{"compound": "bare W(110)", "system": "C atom (in C2H6Si; bonded to 3 H and Si, and to W of the surface) of the adsorbed product of the step SiMe3* → SiMe2* + Me* (earlier: SiMe3(NMe2) dissociates at its bond to NMe2), coverage 0.88 per nm²", "method": "r2SCAN on r2SCAN+rVV10 geometries", "remark": "the product may have lower forms", "ground-state partial charge on C from Bader analysis [e]": -0.76, "Bader charge on core-ionised C, counting the hole's positive charge [e]": -1.40, "increase in the adsorbate's Bader electron population with the core hole (an overestimate of the charge transfer)": 0.71}